In2Ga2Sb3P [Fmm2] / SCAN (remark: doubtful: it includes the strain energy of another functional's geometry) / enthalpy of mixing ΔH_mix from the P-4m2 end members InGaSb2 and InGaP2: 27.07 meV atom⁻¹